CuRu5Pt2Zn2 (#5) was studied in r2SCAN, where its ρ_calc equals 13.18 g/cc, its mean nearest-neighbour (NN) spacing equals 2.593 Å, its a-axis length equals 4.688 Å, its lattice parameter b equals 13.32 Å, its lattice constant c equals 4.750 Å and its ∠(a, c) of the conventional cell equals 112.2 deg.
Within BEEF-vdW, Sc2InSe (11-20) (#194) (5.4 Å slab) (remark: doubtful: it includes the strain energy of another functional's geometry) is found to have a γ_surf of 0.9 J m⁻².
Within HSE03, Ba2AuP (110) (#225) (16.5 Å slab) is found to have an E_vac − E_VBM of 3.1 eV.
A P-on-Ge substitution (PGe) (site 3 of 3) in ordered Ge0.625Si0.375 (#115) (on 1 of 20 sublattice sites) was studied in OFR2 (remark: doubtful: it includes the strain energy of another functional's geometry), where its energy of substitution equals 0.6 eV.
Within EAM (force field), Co4NiCu (#156) is found to have an elastic stiffness coefficient c44 of 57.56 GPa, a ν_VRH of 0.325, a longitudinal wave speed c_L in a polycrystal of 5.384 km/s, a speed of sound (shear waves, polycrystal) of 2.740 km/s and a Debye characteristic temperature from elastic data of 408.5 K.
AgNb3O8 (#8) was studied in MACE-MPA-0 (machine-learned potential), where its Hill shear modulus equals 34.85 GPa, its polycrystalline Young's modulus (Hill) equals 93.90 GPa and its ν_VRH equals 0.347.
Within r2SCAN, Sb substituting for Se in Mo2SSeTe2 (P1) (1 in 6) (remark: doubtful: it includes the strain energy of another functional's geometry) is found to have an energy of substitution of 2.0 eV.
A neutral Zr vacancy in Sc2HfZr4Ti (P4/mmm) (32-atom cell) was studied in PBEsol, where its mean density of states in a window of roughly ±0.4 eV centred on E_F equals 1.429 states/eV per atom.
Within PET-MAD-S 1.6 (machine-learned potential), ordered In0.875Al0.125P0.5As0.5 (#6) is found to have a bulk modulus B_0 of 62 GPa.
TiTa3NbC4 (#8) was studied in OFR2 (remark: doubtful: it includes the strain energy of another functional's geometry), where its ΔH_mix relative to TiNb4C4 (I4/m) and TiTa4C4 (I4/m) equals -1.858 meV per atom.
A neutral missing Ge atom (VGe) (site 3 of 5) in ordered Si0.5Ge2.5N4 (#6) (calculated in a cell of 28 atoms) was studied in PBEsol, where its total magnetic moment per cell equals 4 Bohr magnetons and its highest spin moment of any atom equals 0.327 Bohr magnetons.
The (10-10) surface of CoMoAs2 (P63/mmc) (5.9 Å film) was studied in r2SCAN+rVV10 (remark: doubtful: it includes the strain energy of another functional's geometry), where its γ_surf equals 1.9 J m⁻².
Within optPBE-vdW, ordered In0.25Ga0.75P0.25As0.75 (010) (#1) (6.0 Å slab) is found to have an electron affinity (EA) of 4.8 eV.
A Hg-on-Ga substitution (HgGa) in Mg3Ru3Ga2B (#157) (on 1 of 6 sublattice sites) was studied in BEEF-vdW, where its mean density of states in a window of roughly ±0.4 eV centred on E_F equals 0.620 states/eV per atom.
Na2CrF4 (010) (#14) (4.7 Å slab) was studied in r2SCAN+rVV10, where its electron affinity (EA) equals 1.3 eV.
The (101) surface of RhPdBi4 (P4/mmm) (11.6 Å film) was studied in r2SCAN, where its WF equals 4.2 eV.